## orthorhombic TiMnCaN3 (space group #59)
r²SCAN results
theoretical direct gap E_g^dir: 0.96 eV

## tetragonal tricopper silicide (space group #139), non-spin-polarized
r²SCAN results
atomic volume: 12 A^3/atom

## monoclinic TiP3N6 (space group #15)
r²SCAN+rVV10 results
atomic volume: 11 A^3/atom

## orthorhombic Mn2Li2GeO5 (space group #36)
HSE06 results
theoretical bandgap: 2.2 eV

## Cu2SnTaTe5 (space group P2)
r²SCAN+rVV10 results
atomic volume: 29 A^3/atom

## orthorhombic ErH6B (space group #50)
HSE06+D3 results
atomic volume: 8 A^3/atom

## AgSbTe (space group P-3m1)
r²SCAN+rVV10 results
remark: without spin-orbit coupling
theoretical bandgap: 0.0 eV

## (210) orthorhombic Tc2LaNaO6 surface (space group #26)
r²SCAN results
E_surf: 1.5 J m-2

## monoclinic Ni3W (space group #8)
r²SCAN results
atomic volume: 12 A^3/atom

## hexagonal VTi3N4 (space group #194)
r²SCAN results
maximum local moment m_max: 0.88 μ_B
μ_0M_s: 0.00 T
magnitude of the spin polarization at the Fermi level: 0.00 %
energy advantage of parallel spin alignment over the best alternative arrangement: -42 meV per magnetic atom

## rhombohedral Tm2CeO4 (space group #166)
r²SCAN+U results
atomic volume: 14 A^3/atom

## cubic NiW3 (space group #223)
r²SCAN results
ΔH_f: 0.2 eV/atom

## orthorhombic RuTi2O5 (space group #31)
r²SCAN+U results
mass density: 5.36 g cm⁻³
energy relative to competing phases: 64 meV/atom
DOS at the Fermi level: 0.19 per eV per atom

## CeMoO3 (space group Pnma)
r²SCAN+U results
energy gain of the most stable altermagnetic configuration over the lowest non-altermagnetic one: 0.0 meV per magnetic atom

## (100) orthorhombic BiAgCa surface (space group #62)
r²SCAN+rVV10 results
E_surf: 0.8 J m-2

## cubic Fe3Nb4Ge (space group #229)
r²SCAN results
remark: the magnetic order is undecided
net magnetization: 0.0 μ_B/atom

## tetragonal VK18As5S24 (space group #81)
HSE06 results
ΔH_f: -1.0 eV/atom

## monoclinic ordered In0.5Ga0.5Sb2 (space group #6)
r²SCAN+rVV10 results
atomic volume: 31 A^3/atom

## (123) tetragonal TlRbBr4 surface (space group #88)
r²SCAN+rVV10 results
E_surf: 0.2 J m-2

## (101) monoclinic NiMnTiHfSi2 surface (space group #11)
r²SCAN+rVV10 results
vacuum work function: 3.7 eV

## karelianite (vanadium trioxide)
r²SCAN results
G: 92 GPa
modulus of elasticity in tension: 239 GPa
measured: shear modulus = 80.18 GPa (α-Al2O3 type (trigonal), single crystal, 273 K, Hill average, ultrasonic pulse)

## V2FeB2 (space group P4/mbm), double counting: fixed, bands: r2scan, kelvin: 600
r²SCAN+DMFT at 600 K with a fixed double counting, paramagnetic results
DMFT bandgap E_g in the PM phase: 0.0 eV
maximum single-axis long-lived local moment of the paramagnetic phase from DMFT: 1.05 μ_B
largest single-axis instantaneous local moment from dynamical mean-field theory: 1.92 μ_B

## monoclinic TaRuBiO7 (space group #4)
r²SCAN+rVV10 results
atomic volume: 12 A^3/atom

## monoclinic WNbZrN5 (space group #14)
r²SCAN results
atomic volume: 13 A^3/atom

## CoRhAs (space group Pnma)
GGA-PBEsol results
ΔH_f: -0.2 eV/atom

## tetragonal Sn4Fe8NbTa2Ti (space group #123)
r²SCAN results
G: 90 GPa
modulus of elasticity in tension: 225 GPa

## hexagonal CoTaB (space group #189)
r²SCAN results
atomic volume: 11 A^3/atom

## monoclinic Al2FeNiS5 (space group #8)
r²SCAN+rVV10 results
ΔH_f: -0.9 eV/atom

## CoVMoN4 (space group P4122)
r²SCAN results
ΔH_f: -0.4 eV/atom

## monoclinic Ge2O6Te (space group #8)
r²SCAN results
ΔH_f: -1.5 eV/atom

## PtSi2O6 (space group P-1)
r²SCAN+rVV10 results
atomic volume: 12 A^3/atom

## GeSiO4 (space group I-4)
AFQMC on cohesion (with the RPA's size correction) results
cohesive energy from auxiliary-field quantum Monte Carlo: 5.74 eV/atom
correlation share of E_coh: 34 %